{"formula": "ScZrGa₄", "sg": "No. 216", "xc": "DFT-PBEsol", "calculated band gap [eV]": 0.00}
{"formula": "BaCdCu2P2", "sg": "P-3m1", "xc": "hybrid DFT (HSE06)", "remark": "doubtful", "calculated band gap [eV]": 0.21}